Simulation summary

Ti7MoN8 (space group #160) by r²SCAN → cell volume per atom 9.6 Å3/atom
Pr2ZnGe4 (space group #62) by GGA-PBEsol → cell volume per atom 21.1 Å3/atom
AgAuSiSe3 (space group #9) by r²SCAN → cell volume per atom 25.0 Å3/atom
TaF3 (space group #71) by r²SCAN+rVV10 → cell volume per atom 12.3 Å3/atom